Simulation summary

AlHfZn (space group I4mm) by HSE06 → average volume per atom 17.4 Å3/atom